Computed values

rhombohedral Sr4PaNp3N8 (space group #166) / r2SCAN / electron occupation of the 6d subshell per protactinium atom 2.0 / occupied Pa 6d band center relative to the Fermi level -3.47 eV / electron occupation of the 5f subshell per protactinium atom 1.5 / occupied Pa 5f band center relative to the Fermi level -2.36 eV / electron occupation of the 6d subshell per neptunium atom 1.7 / occupied Np 6d band center relative to the Fermi level -3.26 eV
Zr3Mn2In (space group P4/mmm) / r2SCAN / electron occupation of the 5p subshell per indium atom 2.3 / occupied In 5p band center relative to the Fermi level -2.74 eV
tetragonal Ru2Zn2Ge (space group #127) / r2SCAN / electron occupation of the 4d subshell per ruthenium atom 7.8 / occupied Ru 4d band center relative to the Fermi level -2.21 eV / electron occupation of the 3d subshell per zinc atom 10 / occupied Zn 3d band center relative to the Fermi level -7.01 eV / electron occupation of the 4s subshell per germanium atom 1.4 / occupied Ge 4s band center relative to the Fermi level -9.26 eV
monoclinic K4HCl2F (space group #10) / r2SCAN+rVV10 / electron occupation of the 2p subshell per fluorine atom 5.8 / mean energy of the filled fluorine 2p states measured from the valence band edge -2.88 eV
Ba2Sr3InAl5 (space group P-6m2) / r2SCAN / electron occupation of the 5p subshell per barium atom 5.9 / occupied Ba 5p band center relative to the Fermi level -13.69 eV / electron occupation of the 5s subshell per indium atom 1.6 / occupied In 5s band center relative to the Fermi level -4.79 eV / electron occupation of the 5p subshell per indium atom 3.4 / occupied In 5p band center relative to the Fermi level -0.60 eV
orthorhombic Y2Ni2In (space group #65) / r2SCAN / electron occupation of the 5p subshell per indium atom 2.3 / occupied In 5p band center relative to the Fermi level -2.04 eV
tetragonal BaMn2Sb2 (space group #139) / r2SCAN+rVV10 / electron occupation of the 5p subshell per antimony atom 4.5 / mean energy of the filled antimony 5p states measured from the valence band edge -2.49 eV
tetragonal ScHf2Pd3 (space group #123) / r2SCAN / electron occupation of the 3d subshell per scandium atom 1.7 / occupied Sc 3d band center relative to the Fermi level -2.17 eV / electron occupation of the 5d subshell per hafnium atom 2.9 / occupied Hf 5d band center relative to the Fermi level -2.87 eV / electron occupation of the 4d subshell per palladium atom 9.2 / occupied Pd 4d band center relative to the Fermi level -3.95 eV
tetragonal Sr3TiO5 (space group #140) / r2SCAN / electron occupation of the 3d subshell per titanium atom 2.2 / mean energy of the filled titanium 3d states measured from the valence band edge -3.69 eV / electron occupation of the 2p subshell per oxygen atom 5.2 / mean energy of the filled oxygen 2p states measured from the valence band edge -2.57 eV
Li2PtAl (space group F-43m) / r2SCAN / electron occupation of the 5d subshell per platinum atom 9.2 / occupied Pt 5d band center relative to the Fermi level -3.62 eV / electron occupation of the 3p subshell per aluminum atom 2.5 / occupied Al 3p band center relative to the Fermi level -2.95 eV
tetragonal Y3Ir2Au (space group #123) / r2SCAN / electron occupation of the 4d subshell per yttrium atom 2.1 / occupied Y 4d band center relative to the Fermi level -2.85 eV / electron occupation of the 5d subshell per iridium atom 8.1 / occupied Ir 5d band center relative to the Fermi level -2.63 eV / electron occupation of the 5d subshell per gold atom 9.6 / occupied Au 5d band center relative to the Fermi level -5.06 eV
orthorhombic LaZnAl (space group #46) / r2SCAN / electron occupation of the 5d subshell per lanthanum atom 2.5 / occupied La 5d band center relative to the Fermi level -2.08 eV / electron occupation of the 4f subshell per lanthanum atom 0.2 / occupied La 4f band center relative to the Fermi level -1.40 eV / electron occupation of the 3d subshell per zinc atom 9.9 / occupied Zn 3d band center relative to the Fermi level -7.34 eV
Li2Ag2Al (space group C2/m) / r2SCAN / electron occupation of the 4d subshell per silver atom 9.8 / occupied Ag 4d band center relative to the Fermi level -5.24 eV / electron occupation of the 3p subshell per aluminum atom 2.9 / occupied Al 3p band center relative to the Fermi level -2.46 eV
monoclinic LaYRu2Sn2 (space group #8) / r2SCAN / electron occupation of the 4d subshell per ruthenium atom 7.5 / occupied Ru 4d band center relative to the Fermi level -1.88 eV / electron occupation of the 5s subshell per tin atom 1.4 / occupied Sn 5s band center relative to the Fermi level -7.66 eV / electron occupation of the 5p subshell per tin atom 2.7 / occupied Sn 5p band center relative to the Fermi level -2.67 eV
Ba6Au3In (space group P21/m) / r2SCAN / electron occupation of the 5p subshell per barium atom 6.0 / occupied Ba 5p band center relative to the Fermi level -14.49 eV / electron occupation of the 5d subshell per gold atom 9.9 / occupied Au 5d band center relative to the Fermi level -4.81 eV / electron occupation of the 5s subshell per indium atom 1.7 / occupied In 5s band center relative to the Fermi level -4.93 eV
CaCoRhAs2 (space group I-4m2) / r2SCAN / electron occupation of the 3d subshell per cobalt atom 7.9 / occupied Co 3d band center relative to the Fermi level -2.24 eV / electron occupation of the 4d subshell per rhodium atom 8.4 / occupied Rh 4d band center relative to the Fermi level -3.18 eV / electron occupation of the 4s subshell per arsenic atom 1.7 / occupied As 4s band center relative to the Fermi level -12.21 eV
Y4InSnC2 (space group P-6m2) / r2SCAN / electron occupation of the 4d subshell per yttrium atom 1.8 / electron occupation of the 5s subshell per indium atom 1.3 / occupied In 5s band center relative to the Fermi level -4.73 eV / electron occupation of the 5p subshell per indium atom 2.2 / occupied In 5p band center relative to the Fermi level -1.28 eV / electron occupation of the 5s subshell per tin atom 1.5
Pd4SnSi (space group Pnma) / r2SCAN / electron occupation of the 4d subshell per palladium atom 9.3 / occupied Pd 4d band center relative to the Fermi level -3.44 eV / electron occupation of the 5s subshell per tin atom 1.4 / occupied Sn 5s band center relative to the Fermi level -8.08 eV / electron occupation of the 5p subshell per tin atom 2.6 / occupied Sn 5p band center relative to the Fermi level -3.80 eV
TiVIrAl (space group F-43m) / r2SCAN / electron occupation of the 3d subshell per titanium atom 2.9 / mean energy of the filled titanium 3d states measured from the valence band edge -2.54 eV / electron occupation of the 3d subshell per vanadium atom 3.9 / mean energy of the filled vanadium 3d states measured from the valence band edge -1.92 eV / electron occupation of the 5d subshell per iridium atom 8.0 / mean energy of the filled iridium 5d states measured from the valence band edge -3.61 eV
RaPuO4(OH)·H2O (space group P-1) / r2SCAN+U / electron occupation of the 1s subshell per hydrogen atom 0.3 / mean energy of the filled hydrogen 1s states measured from the valence band edge -6.32 eV
triclinic C9H13N5O3 (space group #2) / r2SCAN+rVV10 / electron occupation of the 2p subshell per carbon atom 2.5 / mean energy of the filled carbon 2p states measured from the valence band edge -5.68 eV / electron occupation of the 1s subshell per hydrogen atom 0.6 / mean energy of the filled hydrogen 1s states measured from the valence band edge -5.92 eV / electron occupation of the 2p subshell per oxygen atom 4.7 / mean energy of the filled oxygen 2p states measured from the valence band edge -3.27 eV
orthorhombic K3LuSi3O9 (space group #31) / r2SCAN / electron occupation of the 3p subshell per potassium atom 6.0 / mean energy of the filled potassium 3p states measured from the valence band edge -11.88 eV / electron occupation of the 5d subshell per lutetium atom 1.2 / mean energy of the filled lutetium 5d states measured from the valence band edge -2.49 eV / electron occupation of the 4f subshell per lutetium atom 14 / mean energy of the filled lutetium 4f states measured from the valence band edge -0.88 eV
C12H14HgN6S2 (space group P-1) / r2SCAN+rVV10 / electron occupation of the 1s subshell per hydrogen atom 0.6 / mean energy of the filled hydrogen 1s states measured from the valence band edge -5.69 eV / electron occupation of the 3p subshell per sulfur atom 4.3 / mean energy of the filled sulfur 3p states measured from the valence band edge -3.18 eV
C12H8N6O2S (space group C2/c) / r2SCAN+rVV10 / electron occupation of the 2p subshell per nitrogen atom 3.1 / mean energy of the filled nitrogen 2p states measured from the valence band edge -4.55 eV / electron occupation of the 3p subshell per sulfur atom 1.4 / mean energy of the filled sulfur 3p states measured from the valence band edge -8.13 eV